DFT results

orthorhombic HfPbS3 (space group Pnma), CB electrons by r2SCAN + spin-orbit coupling → thermopower S with 1e+18 carriers/cm³ at 600 K -665 μV K⁻¹, thermopower S with 1e+19 carriers/cm³ at 600 K -467 μV K⁻¹, thermopower S with 1e+20 carriers/cm³ at 600 K -273 μV K⁻¹, thermopower S with 1e+21 carriers/cm³ at 600 K -98 μV K⁻¹